Calculations on an In atom (with a share of the trapped electrons; neighbours O at 2.11, 2.15 and 2.18 Å; nearest metal In at 2.84 Å; 1.31 Å from the defect) at an O vacancy (charge 0; the missing O was bonded to 3 In and 1 Zn; nearest metals In at 1.3 Å, In at 2.1 Å, Zn at 2.2 Å, In at 2.9 Å and Ga at 3.0 Å) in amorphous InGaZnO4 with DFT-r2SCAN (remark: not checked against measurements; a learned potential made the glass; with the core hole its sign may differ) yield an In 1s BE shift (initial state only) vs. mean In BE of the defect-free film of 0.70 eV and an initial-state ΔBE(In 1s) vs. the same atom without the defect of 0.70 eV.